| compound | symmetry | method | remark | relative energy vs. the P42/mmc polymorph [meV per atom] |
|---|---|---|---|---|
| palladium oxide PdO | No. 225 | DFT-PBEsol | doubtful: a missing or small moment may come from starting with too little spin, or none | 474.8 |